Simulation summary

Q: What does BEEF-vdW give for Fe substituting for Ni in Ni2Zn3Ge (Fd-3m) (1 in 8)?
A: The density of states within about 0.4 eV of the Fermi energy is 0.378 states/eV per atom, the spin polarisation of the electronic states near the Fermi level is -11.45 % and the largest atomic spin magnetic moment is 1.595 μ_B.

Task: estimate the LDA result for NbSn3S8 (P2/m).
Answer: density of states within about 0.4 eV of the Fermi energy 0.226 states/eV per atom

Task: estimate the HSE06 result for Cr4GeSe8 (F-43m, #216).
Answer: density of states within about 0.4 eV of the Fermi energy 0.190 states/eV per atom, spin polarisation of the electronic states near the Fermi level 63.98 % and largest atomic spin magnetic moment 3.054 μ_B

Task: estimate the PBEsol result for ruthenium-site gadolinium in B2 AlRu (12.5% Gd).
Answer: density of states within about 0.4 eV of the Fermi energy 0.520 states/eV per atom, spin polarisation of the electronic states near the Fermi level 0.97 %, M_tot per cell 7.299 μ_B and largest atomic spin magnetic moment 6.994 μ_B

Task: estimate the vdW-DF2 result for TaSc2MgN4 (P2/m, #10).
Answer: density of states within about 0.4 eV of the Fermi energy 0.174 states/eV per atom

Task: estimate the optB88-vdW result for a neutral niobium vacancy defect (15-fold site) in GaNb3C (Cmcm, #63) (30-atom cell).
Answer: density of states within about 0.4 eV of the Fermi energy 0.531 states/eV per atom

Task: estimate the HSE12s result for selenium-site phosphorus (6-fold site) in Y3MgBa3Se8 (R-3m, #166) (1 in 16).
Answer: density of states within about 0.4 eV of the Fermi energy 0.154 states/eV per atom

Q: What does MS0 give for a neutral platinum vacancy defect (site 5 of 5) in Zn3AgPt12 (P4/mmm, #123) (32-atom cell)?
A: The density of states within about 0.4 eV of the Fermi energy is 0.745 states/eV per atom.

Q: What does rev-vdW-DF2 give for AuSrSi (P-6m2, #187) (remark: doubtful)?
A: The density of states within about 0.4 eV of the Fermi energy is 0.521 states/eV per atom.

Task: estimate the HSE06 result for Pd5Ge (C2/m, #12).
Answer: density of states within about 0.4 eV of the Fermi energy 0.380 states/eV per atom

Task: estimate the PBEsol result for a neutral palladium vacancy defect in PdPt2Ti2 (P4/mbm, #127) (30-atom cell).
Answer: density of states within about 0.4 eV of the Fermi energy 0.801 states/eV per atom

Task: estimate the r2SCAN result for Nb substituting for Co in C15 TiCo2 (Fd-3m) (1 in 16).
Answer: density of states within about 0.4 eV of the Fermi energy 1.298 states/eV per atom

Task: estimate the AM05 result for Ba3Fe2InO9 (P-3m1).
Answer: density of states within about 0.4 eV of the Fermi energy 0.207 states/eV per atom, spin polarisation of the electronic states near the Fermi level 13.89 % and largest atomic spin magnetic moment 2.627 μ_B

Q: What does HSE06 give for a neutral Nb vacancy in NbMn4In (F-43m) (24-atom cell)?
A: The density of states within about 0.4 eV of the Fermi energy is 0.282 states/eV per atom, the spin polarisation of the electronic states near the Fermi level is -27.78 %, the M_tot per cell is 60.44 μ_B and the largest atomic spin magnetic moment is 4.157 μ_B.

Task: estimate the optB88-vdW result for aluminum-site zinc (next to 12 Al) in Al7Au (Fm-3m, #225) (1 in 56) (remark: doubtful).
Answer: density of states within about 0.4 eV of the Fermi energy 0.379 states/eV per atom

Task: estimate the r2SCAN-L result for calcium-site zirconium (next to 4 Au and 3 Pt) in AuPtCa2 (Amm2, #38) (1 in 12).
Answer: density of states within about 0.4 eV of the Fermi energy 0.459 states/eV per atom